Simulation summary

NbON (P2_1/m) was studied in DFT-r2SCAN, where its electron density of states mass equals 0.67 m_e, its effective density of conduction states at 300 K equals 1.4e+19 per cm³, its distance to the next conduction band equals 1.38 eV, its hole mass equals 1.3 m_e, its hole density of states mass equals 2.0 m_e and its effective density of valence states at 300 K equals 7.1e+19 per cm³. Within r2SCAN+U, Ra3Fe2O8 (R-3m) is found to have a volume of 17 Å³/atom. Zn4AuIr3 (I4/mmm) was studied in DFT-r2SCAN, where its states at the Fermi level per eV per atom of its element (Ir 5d) equals 0.62, its states at the Fermi level per eV per atom of its element (Au 5d) equals 0.12 and its states at the Fermi level per eV per atom of its element (Zn 3d) equals 0.017. Within DFT-r2SCAN, Ni13Eu3B2 (P6/mmm) is found to have a plasma frequency of 2.55 eV, a rms Fermi velocity of 1.70 ×10⁵ m/s, a resistivity times mean free path of 18.0 ×10⁻¹⁶ Ω m², a lowest plasma frequency of 2.45 eV, a highest plasma frequency of 2.73 eV and a resistivity times mean free path along best axis of 17.7 ×10⁻¹⁶ Ω m². Within r2SCAN+rVV10, Ga2SO9TeH2 (P2_1/m) is found to have a quadrupole coupling size (H) of 0.280 MHz, a highest NQR line (H) of 0.212 MHz, a field gradient Vzz (Te) of -47.1 ×10²¹ V/m², a field gradient's asymmetry (Te) of 0.05, a field gradient Vzz (S) of 3.17 ×10²¹ V/m² and a field gradient's asymmetry (S) of 0.67. Within DFT-r2SCAN, NbTa2In2Se6 (R32) is found to have an absorption of a small sphere in water (400 to 700 nm) of 8.6 μm²/μm³ and an absorption of a small sphere in water (700 to 1350 nm) of 3.2 μm²/μm³. Within DFT-HSE06, RuP4 (C2/c) is found to have a calculated band gap of 1.5 eV. Experiment gives RuP4 (r, CdP4 type, P21/c) a band gap of 0.38 eV (powder, 300 to 500 K, thermal gap, twice the resistivity activation energy, resistivity vs temperature). Within DFT-r2SCAN, Ti2Au6In (C2/m) is found to have a resistivity times mean free path along worst axis of 32.8 ×10⁻¹⁶ Ω m². Within DFT-r2SCAN, AgNiSc2 (P4/mmm) is found to have a states at the Fermi level of 0.72 per eV per atom. Within DFT-r2SCAN, InFe4Hf (F-43m) is found to have a formation energy of -0.1 eV/atom. Within DFT-r2SCAN, Al4AuCu15 (P4/mmm) is found to have a mean Bader basin volume (Cu) of 13.2 Å³, a mean Bader basin volume (Au) of 18.0 Å³ and a mean Bader basin volume (Al) of 7.3 Å³. HgLiNaSe2 (C2/m) was studied in r2SCAN+rVV10 shifted to the HSE06 gap, where its refractive index at long wavelengths equals 2.48, its electronic permittivity equals 6.17, its refractive index at 589 nm equals 2.85, its birefringence at long wavelengths equals 0.615, its birefringence at 589 nm equals 0.929 and its onset of direct absorption at 1 per μm equals 1.52 eV. SrAgGe2 (Pnma) was studied in DFT-r2SCAN, where its resistivity times mean free path along worst axis equals 74.5 ×10⁻¹⁶ Ω m². Within r2SCAN+rVV10, MnHg3S4 (Pmn2_1) is found to have a largest spin moment within a sphere of 4.14 μB and a best other order less best altermagnet of -3.4 meV per magnetic atom. SnAg4Te5 (I4/m) was studied in r2SCAN+rVV10, where its reflectance (450 nm) equals 32 %, its reflectance (550 nm) equals 45 %, its reflectance (633 nm) equals 53 % and its reflectance (650 nm) equals 53 %. Y3Ba2Si2O8F5 (Pba2) was studied in DFT-r2SCAN, where its bulk modulus equals 98 GPa. Within r2SCAN+rVV10, Y3MgC3 (Pmma) is found to have a reflectance (450 nm) of 36 %, a reflectance (550 nm) of 31 %, a reflectance (633 nm) of 35 % and a reflectance (650 nm) of 37 %. Within r2SCAN+rVV10, In2MgBa2Sb4 (C2/m) is found to have a bulk modulus of 37 GPa. C4H14Br2N2O (C2/c) was studied in r2SCAN+rVV10 shifted to the HSE06 gap, where its refractive index at 589 nm (at 39° from c) equals 1.67, its refractive index at 589 nm (along b) equals 1.70 and its refractive index at 589 nm (at 19° from a) equals 1.72. Ag4SO4 (I-42m) was studied in DFT-r2SCAN, where its nearest neighbours (S–O) equals 1.49 Å and its nearest neighbours (Ag–O) equals 2.40 Å. ordered Rb0.5K1.5SeO4 (P-3m1) was studied in DFT-r2SCAN, where its mean Bader basin volume (Rb) equals 25.1 Å³, its mean Bader basin volume (K) equals 21.6 Å³, its mean Bader basin volume (Se) equals 8.4 Å³ and its mean Bader basin volume (O) equals 19.0 Å³. Within DFT-r2SCAN, BaMg2B2O6 (P-1) is found to have a quadrupole coupling size (Mg) of 8.84 MHz, a highest NQR line (Mg) of 2.42 MHz, a field gradient Vzz (B) of 2.72 ×10²¹ V/m², a field gradient's asymmetry (B) of 0.24, a quadrupole coupling size (B) of 2.67 MHz and a highest NQR line (B) of 1.35 MHz. Bi2PtLa6 (P-62m) was studied in r2SCAN+rVV10, where its log moment slope with log volume equals 2.60 and its hydrostatic bulk modulus equals 48.1 GPa. Within DFT-r2SCAN, UCr2Na3Se6 (C2/m) is found to have a band centre from the Fermi level (filled shells, Se 4p) of -3.55 eV. C10H24Cl3CuN (P-1) was studied in DFT-HSE06, where its calculated band gap equals 2.8 eV. Within r2SCAN+U, Sn2Ni3Li5O10 (P-1) is found to have a Curie Weiss temperature of 170 K. W2TaSe2S4 (P3m1) was studied in r2SCAN+rVV10, where its density equals 7.71 g/cm³. Within DFT-r2SCAN, SnGa4In3 (Pmmn) is found to have a volume of 23 Å³/atom. Within r2SCAN+rVV10, Pb2Rb3I2Br5 (I4/mmm) is found to have a hole mass (in the ab plane) of 0.24 m_e. AlTaTiC (P6_3mc) was studied in DFT-r2SCAN, where its states at the Fermi level per eV per atom of its element (Ti 3d) equals 0.62, its states at the Fermi level per eV per atom of its element (Ta 5d) equals 0.41, its states at the Fermi level per eV per atom of its element (Al 3p) equals 0.13 and its states at the Fermi level per eV per atom of its element (C 2p) equals 0.039. Within r2SCAN+rVV10, Y3In2Te6 (C2/m) is found to have a formation energy of -1.2 eV/atom. Pd8Ge2Bi (C2/m) was studied in DFT-r2SCAN, where its calculated band gap equals 0.0 eV.